formula, symmetry, functional, result
Mg3Ni2Cu, Cmmm, r2SCAN, unscreened plasma energy of free electrons 6.16 eV; least unscreened plasma energy over polarisations 5.15 eV; lowest plasmon 13.97 eV; plasmonic quality −ε1/ε2 at 633 nm 0.35; sunlight absorbed by an opaque piece 30 %; daylight through a 10 nm film 26 %
Fe7Ga12, P-1, r2SCAN, mean Bader charge (Fe) -0.02 e; mean Bader charge (Ga) 0.01 e